Computed values

1. ilmenite-type ZnGeO3 (R-3), -2.25% biaxial strain in the (11-20) plane: PBEsol onset of the high-absorption region (α ≥ 10/μm) 4.194 eV, R(589 nm) 13.60 %, RI at 589 nm 2.168, imaginary refractive index (589 nm) 0.000, RI at 193 nm 2.318, imaginary refractive index (193 nm) 0.698